| Compound | Space group | Case | Theory | Remark | Result |
|---|---|---|---|---|---|
| rock-salt vanadium monocarbide | - | ε_biax = +1.6% in the (001) plane | GFN1-xTB (tight binding) | - | strain energy Es 6.988 meV/atom; mean biaxial stress (tension positive) 6.790 GPa |
| CoNiCu | P3m1 | ε_[1-100] = -3%, uniaxial | PET-OMat-S (machine-learned potential) | - | strain energy Es 6.830 meV/atom; axial stress under uniaxial loading (tensile positive) -6.468 GPa |
| Pb2HfZrO6 | R3m | +1% axial strain along [11-20] at fixed cross-section | PBEsol | - | strain energy Es 0.910 meV/atom; axial stress under uniaxial loading (tensile positive) 2.423 GPa |
| marcasite-type ruthenium diphosphide | Pnnm | ε_biax = +1.5% in the (100) plane | CHGNet 0.3.0 (machine-learned potential) | doubtful: it relaxed to a cell whose proportions differ from the given one's by over 8% | strain energy Es 0.883 meV/atom; mean biaxial stress (tension positive) 0.654 GPa |
| InGa2AlSb4 | R3m | -2% uniaxial strain along [11-20] | PBEsol | - | strain energy Es 2.778 meV/atom; axial stress under uniaxial loading (tensile positive) -1.477 GPa |
| GaAl2N3 | Immm | ε_biax = +2% in the (001) plane | PBE | - | strain energy Es 12.55 meV/atom; mean biaxial stress (tension positive) 11.09 GPa |
| MnFe4Ni11 | Cm | ε_biax = -1.2% in the (010) plane | MACE-MPA-0 (machine-learned potential) | - | strain energy Es 2.455 meV/atom; mean biaxial stress (tension positive) -2.981 GPa |
| BST50 | Amm2 | ε_biax = -2.4% in the (001) plane | r2SCAN | - | strain energy Es 17.63 meV/atom; mean biaxial stress (tension positive) -9.877 GPa |